c-boron arsenide, C_As–H_i complex, charge 0, C3v symmetry, local vibrational mode: the 7th highest of 9, in a phonon gap
functional: r²SCAN
remark: its lab check passed, but had no case like this
harmonic wavenumber: 551 cm⁻¹
vibrational frequency in the harmonic approximation with the defect's C labelled as ¹³C rather than ¹²C: 549 cm⁻¹

non-crystalline In–Ga–Zn oxide with [In]:[Ga]:[Zn] = 4:1:1, O atom (bonded to 3 In and 1 Ga at 1.94 to 2.30 Å), defect-free, quenched sample 6
functional: LAK on r2SCAN geometries
remark: such values missed their lab check; a learned potential made the glass
¹⁷O quadrupolar coupling constant C_Q: -2.28 MHz